Ti2ZrNi4Si4 (Immm); GGA-PBEsol; shear modulus (Hill average): 114.3 GPa; Young's modulus (Hill average): 285.2 GPa; highest zone-centre vibration of the computed cell: 448.3 cm⁻¹; Poisson's ratio (Hill average): 0.248; longitudinal speed of sound in a polycrystal: 7.421 km/s; transverse speed of sound in a polycrystal: 4.296 km/s
Y3Rh2Ag (P4/mmm); MACE-MPA-0 (machine-learned potential); shear modulus (Hill average): 30.79 GPa; Young's modulus (Hill average): 81.94 GPa; elastic constant C11: 127.2 GPa; elastic constant C12: 64.10 GPa; elastic constant C13: 58.42 GPa; elastic constant C33: 112.7 GPa
KAlC2O6 (R-3); GGA-PBEsol; shear modulus (Hill average): 37.44 GPa; Young's modulus (Hill average): 94.19 GPa; elastic constant C11: 195.0 GPa; elastic constant C12: 36.79 GPa
Al3B3As4Sb2 (P3m1); GGA-PBEsol; shear modulus (Hill average): 41.43 GPa; Young's modulus (Hill average): 106.1 GPa; elastic constant C11: 128.4 GPa; elastic constant C12: 42.59 GPa; elastic constant C13: 51.97 GPa
Au5Ag2Al (Pbam); PET-OMAD-S (machine-learned potential); shear modulus (Hill average): 23.66 GPa; Young's modulus (Hill average): 67.18 GPa; Poisson's ratio (Hill average): 0.419; longitudinal speed of sound in a polycrystal: 3.333 km/s; transverse speed of sound in a polycrystal: 1.242 km/s; elastic Debye temperature: 164.5 K
HfMo3S4Te2Se2 (Cm); PET-MAD-S 1.6 (machine-learned potential); shear modulus (Hill average): 19.89 GPa; Young's modulus (Hill average): 53.22 GPa; highest zone-centre vibration of the computed cell: 444.9 cm⁻¹; energy of mixing from Hf2S2TeSe and Mo2S2TeSe in the Imm2 structure: 46.24 meV/atom; Poisson's ratio (Hill average): 0.338; longitudinal speed of sound in a polycrystal: 3.593 km/s
Pd2Au5Zn (Pbam); PET-OMat-S (machine-learned potential); shear modulus (Hill average): 28.21 GPa; Young's modulus (Hill average): 79.24 GPa; Poisson's ratio (Hill average): 0.404
MgIn2S2Te2 (C2); r²SCAN; shear modulus (Hill average): 14.86 GPa; Young's modulus (Hill average): 38.14 GPa; Poisson's ratio (Hill average): 0.283; longitudinal speed of sound in a polycrystal: 3.341 km/s; transverse speed of sound in a polycrystal: 1.838 km/s; elastic Debye temperature: 194.3 K
Ba2Pd6GaAs (R-3m); PET-MAD-S 1.6 (machine-learned potential); shear modulus (Hill average): 21.79 GPa; Young's modulus (Hill average): 60.54 GPa; elastic constant C11: 137.2 GPa; elastic constant C12: 72.82 GPa; elastic constant C13: 72.20 GPa; elastic constant C33: 115.1 GPa
Co2AgAl4 (R-3m); MACE-MPA-0 (machine-learned potential); shear modulus (Hill average): 44.03 GPa; Young's modulus (Hill average): 116.6 GPa; elastic constant C11: 161.8 GPa; elastic constant C12: 86.53 GPa; elastic constant C13: 61.39 GPa; elastic constant C33: 265.7 GPa
Ti6RhCu (I4/mmm); PET-MAD-S 1.6 (machine-learned potential); shear modulus (Hill average): 48.82 GPa; Young's modulus (Hill average): 128.9 GPa; elastic constant C11: 180.4 GPa; elastic constant C12: 89.44 GPa; elastic constant C13: 104.0 GPa; elastic constant C33: 129.8 GPa
Zr3RuZn2 (P4/mmm); PET-OMAD-S (machine-learned potential); shear modulus (Hill average): 43.61 GPa; Young's modulus (Hill average): 117.4 GPa; elastic constant C11: 172.5 GPa; elastic constant C12: 105.3 GPa; elastic constant C13: 110.3 GPa; elastic constant C33: 146.6 GPa
ordered Ta0.5Nb0.5As2 (P1); PET-OMat-S (machine-learned potential); shear modulus (Hill average): 79.09 GPa; Young's modulus (Hill average): 193.2 GPa; Poisson's ratio (Hill average): 0.221; longitudinal speed of sound in a polycrystal: 5.069 km/s; transverse speed of sound in a polycrystal: 3.033 km/s; elastic Debye temperature: 378.1 K
BaScAuTe3 (Cmcm); GGA-PBEsol; shear modulus (Hill average): 19.97 GPa; Young's modulus (Hill average): 52.03 GPa; Poisson's ratio (Hill average): 0.303; longitudinal speed of sound in a polycrystal: 3.119 km/s; transverse speed of sound in a polycrystal: 1.659 km/s
Al2InGaSe2S2 (Cm); PET-MAD-S 1.6+D3(BJ) (machine-learned potential); shear modulus (Hill average): 14.63 GPa; Young's modulus (Hill average): 36.43 GPa; highest zone-centre vibration of the computed cell: 420.3 cm⁻¹; Poisson's ratio (Hill average): 0.245
PtAu4Ag (Cmc21); PET-OMAD-S (machine-learned potential); shear modulus (Hill average): 33.34 GPa; Young's modulus (Hill average): 93.86 GPa; Poisson's ratio (Hill average): 0.408; longitudinal speed of sound in a polycrystal: 3.418 km/s; transverse speed of sound in a polycrystal: 1.350 km/s; elastic Debye temperature: 178.9 K
Pt5Cu (C2/m); MACE-MPA-0 (machine-learned potential); shear modulus (Hill average): 66.34 GPa; Young's modulus (Hill average): 181.9 GPa; Poisson's ratio (Hill average): 0.371; longitudinal speed of sound in a polycrystal: 4.120 km/s; transverse speed of sound in a polycrystal: 1.866 km/s; elastic Debye temperature: 253.5 K
CaIrIn2 (Cmcm); PET-MAD-S 1.6 (machine-learned potential); shear modulus (Hill average): 29.60 GPa; Young's modulus (Hill average): 77.97 GPa; Poisson's ratio (Hill average): 0.317; longitudinal speed of sound in a polycrystal: 3.590 km/s; transverse speed of sound in a polycrystal: 1.858 km/s; elastic Debye temperature: 219.8 K
Ti3Co2Al3 (P-62m); PET-OMat-S (machine-learned potential); shear modulus (Hill average): 67.28 GPa; Young's modulus (Hill average): 171.9 GPa; elastic constant C11: 228.2 GPa; elastic constant C12: 87.29 GPa; elastic constant C13: 88.87 GPa; elastic constant C33: 178.9 GPa
PdAuAg4 (C2/m); PET-OMat-S (machine-learned potential); shear modulus (Hill average): 29.19 GPa; Young's modulus (Hill average): 80.08 GPa; Poisson's ratio (Hill average): 0.372; longitudinal speed of sound in a polycrystal: 3.489 km/s; transverse speed of sound in a polycrystal: 1.576 km/s; elastic Debye temperature: 204.6 K
Hf2Ti3MoSi4 (Pm); PET-OMat-S (machine-learned potential); shear modulus (Hill average): 103.0 GPa; Young's modulus (Hill average): 252.2 GPa; highest zone-centre vibration of the computed cell: 460.7 cm⁻¹; energy of mixing from Hf5MoSi4 and Ti5MoSi4 in the P4/m structure: 37.99 meV/atom; Poisson's ratio (Hill average): 0.224; longitudinal speed of sound in a polycrystal: 6.285 km/s
In4AlP3Sb2 (I-4m2); GGA-PBEsol; shear modulus (Hill average): 28.43 GPa; Young's modulus (Hill average): 73.34 GPa; elastic constant C11: 103.2 GPa; elastic constant C12: 26.32 GPa; elastic constant C13: 45.38 GPa
AgCuAl4 (P3m1); GGA-PBEsol; shear modulus (Hill average): 44.99 GPa; Young's modulus (Hill average): 117.2 GPa; elastic constant C11: 152.7 GPa; elastic constant C12: 76.96 GPa; elastic constant C13: 66.67 GPa; elastic constant C33: 164.0 GPa
Cs2MgBr2Cl2 (I4/mmm); MACE-MPA-0+D3(BJ) (machine-learned potential); shear modulus (Hill average): 8.66 GPa; Young's modulus (Hill average): 22.69 GPa; elastic constant C11: 37.02 GPa; elastic constant C12: 15.93 GPa; elastic constant C13: 10.21 GPa; elastic constant C33: 34.30 GPa